Calculated properties

With r2SCAN+rVV10, we obtain for the 8-formula-unit SrZrO<sub>3</sub> perovskite supercell with 2 Ba substituted for Sr (a single unstressed quasi-random cell) (remark: not checked against measurements) a formation energy relative to 0.75 perovskite SrZrO<sub>3</sub> + 0.25 perovskite BaZrO<sub>3</sub> of 46.5 meV per formula unit.